Task: estimate the r2SCAN result for Ga-doped Si3Ge (P-4m2, 1.5×10²¹ cm⁻³, 4.17% of Si sites substituted) (ordered alloy, periodic array of neutral dopants, site beside 2 Si and 2 Ge, at the undoped r2SCAN lattice, site symmetry mm2) (remark: not checked against measurements; another form is close in energy, and other methods may prefer it).
Answer: mean Ga nearest-neighbour bond length 2.404 Å, shortest bond length around Ga 2.389 Å, maximum nearest-neighbour distance of Ga 2.420 Å, deviation of the gallium position from the ideal site 0.02 Å, mean undoped-host bond length at the substitution site 2.379 Å and direction-averaged linear strain of the lattice at zero stress 0.134 %